Calculated properties

According to Meep, on r2SCAN, Hf2ZrC2 in R-3m has a WGP extinction ratio at 248 nm of 34.7 dB and a wire-grid polarizer transmittance at 248 nm of 44 %.
According to DFT (r2SCAN), the (314) facet of Ti4WIr3 in I4/mmm has an electron work function of 3.94 eV.
At the phonons alone in r2SCAN, at 300 K level, BaCu2Ge in Pmmn shows a conduction-electron mean free path at 300 K calculated with r2SCAN plus any correction for spin-orbit interaction of 11.3 nm and a phonon-limited electrical resistivity at 300 K (r2SCAN, including any spin-orbit correction) of 33.84 μΩ-cm.
According to DFT (r2SCAN), Er3TlS in Pnma (remark: 4f moments left out; the magnetic order is undecided) has a magnetic moment per atom of 0.15 μB per atom.